ωB97X-D3(BJ) run on the gas-phase ligand exchange TiH2Br2 + SiH4 → TiH3Br + SiH3Br finished: first reactant's reacting Ti–Br bond length = 2.31 Å, Mayer bond order of the reacting Ti-Br bond in the first reactant = 1.17, Hirshfeld partial charge on the Ti atom of the first reactant = 0.41 e, bond distance d(Si–H) (reactant 2, reacting bond) = 1.48 Å, Mayer bond order of the reacting Si-H bond in the second reactant = 0.96, Hirshfeld charge at the Si center of the second reactant = 0.29 e
ωB97X-D3(BJ) run on the transition state of the gas-phase ligand exchange TiBr4 + TiCl4 → TiBr3Cl + TiBrCl3, singlet path, step 1 of 2 finished: titanium–bromine distance for the bond that the reaction forms = 3.05 Å, Mayer bond order of the Ti–Br bond formed in the reaction = 0.22